First-principles data

compound	case	method	remark	result
otherwise uncovered (112̄0) surface of InN	reaction H2O(g) + CH3* → OH* + CH4(g) (exchange with a surface group; the molecule's H atom bonds to the surface group's C atom, and the rest of the molecule stays on the surface) at a surface In atom, a neighbouring N bears H, 1.40 nm² cell	transition-state theory on r²SCAN+rVV10	not checked against measurements	base-10 logarithm of the per-site rate (s⁻¹, per free site) of barrier crossing from the gas at 1 Torr and 400 °C 3.2; base-10 logarithm of the per-site rate (s⁻¹, per free site) of barrier crossing from the gas at 1 Torr and 550 °C 2.9; base-10 logarithm of the per-site rate (s⁻¹, per free site) of barrier crossing from the gas at 1 Torr and 700 °C 2.7; common logarithm of the rate constant in s⁻¹ for the adsorbed reactant to cross the barrier at 400 °C 3.9; common logarithm of the rate constant in s⁻¹ for the adsorbed reactant to cross the barrier at 550 °C 5.5; common logarithm of the rate constant in s⁻¹ for the adsorbed reactant to cross the barrier at 700 °C 6.5
indium zinc oxide (amorphous, 2 In per 1 Zn)	Zn atom (bonded to 5 O; to 4 O without the defect; 2.28 Å from the defect) at interstitial H (charge +1; as a hydroxyl; nearest metals Zn at 2.3 Å, Zn at 2.4 Å, In at 2.7 Å, Zn at 2.9 Å and In at 2.9 Å)	DFT (r2SCAN)	such values missed their lab check; a learned potential made the glass	⁶⁷Zn quadrupole coupling C_Q (eQV_zz/h) -11.8 MHz; electric field gradient asymmetry parameter 0.20
indium gallium oxide (amorphous, 1 In per 2 Ga)	In atom (bonded to 6 O; 3.32 Å from the defect) at an O vacancy (charge +2; the missing O was bonded to 1 In and 2 Ga; nearest metals Ga at 1.8 Å, In at 2.1 Å, Ga at 2.6 Å, Ga at 3.2 Å and In at 3.3 Å)	LAK on r²SCAN geometries	such values missed their lab check, which had only other elements; a learned potential made the glass; includes a lasting rearrangement of the glass	¹¹⁵In NMR quadrupolar coupling parameter C_Q 202 MHz
indium gallium oxide (amorphous, 1 In per 1 Ga)	O atom (of a hydroxyl; neighbours In at 2.16 Å (which has 5 O), In at 2.36 Å (6 O); H at 0.976 Å; 0.98 Å from the defect) at interstitial H (charge +1; as a hydroxyl; nearest metals In at 2.6 Å, In at 2.6 Å, In at 3.0 Å, In at 3.4 Å and In at 3.4 Å)	DFT (r2SCAN)	such values missed their lab check; a learned potential made the glass	¹⁷O C_Q -6.29 MHz; electric field gradient asymmetry parameter 0.62
elementary step AlI₂(ads) + CuI(ads) → AlI₃(ads) + Cu(ads) on η2-CuAl(001) (Al/Cu termination, axes b < c < a)	-	harmonic transition-state theory on optB88-vdW//rev-vdW-DF2	the same calculation in rev-vdW-DF2 missed its lab check on barriers; a lower path, on which other bonds change too, may exist	200 °C forward rate constant per site at unit coverages, log10(k/s⁻¹) 4.0; 300 °C forward rate constant per site at unit coverages, log10(k/s⁻¹) 5.5; 400 °C forward rate constant per site at unit coverages, log10(k/s⁻¹) 6.5; log10 of the site-normalized backward rate constant in s⁻¹ at unit coverages, 300 °C 8.3
splitting of SiCl₃OH* into SiCl₃* and OH* on the silicon-terminated (110) face of Mo₃Si already carrying 11.8 adsorbed oxygen atoms per square nanometer	1.35 nm² cell	RPBE//rev-vdW-DF2	the layer has a lower arrangement that the search missed; the surface itself rearranges; only an estimate, as no saddle converged	saddle-point energy with respect to the gaseous reactant 2.42 eV; coverage-induced shift of the transition-state energy from its clean-surface value, both relative to the gas phase 1.56 eV
w-AlN	defect pair of an Al vacancy defect and Ga substituting for Al, charge -2, spin 1/2, about Cs symmetry, nucleus: N with 2 Al at 1.86 Å and 1 Ga at 1.92 Å, with the most spin	hybrid DFT (HSE06)	-	¹⁴N Fermi contact hyperfine constant 33.3 MHz; ¹⁴N dipolar HFCC A_dip (A∥ = A_iso + 2A_dip) 37.4 MHz; ¹⁴N nuclear quadrupole coupling constant 4.97 MHz; asymmetry parameter η 0.29; net unpaired spin inside the atomic Voronoi polyhedron 0.820 electrons; PAW-sphere s spin population of the atom 0.022 electrons
gallium zinc oxide (amorphous, 1 Ga per 1 Zn)	Ga atom (bonded to 5 O; to 4 O without the defect; 2.49 Å from the defect) at interstitial H (charge +1; as a hydroxyl; nearest metals Zn at 2.5 Å, Ga at 2.5 Å, Ga at 2.5 Å, Ga at 2.6 Å and Zn at 2.8 Å)	DFT (r2SCAN)	such values missed their lab check; a learned potential made the glass; includes a lasting rearrangement of the glass	C_Q (e²qQ/h) of ⁷¹Ga 23.9 MHz; electric field gradient asymmetry parameter 0.77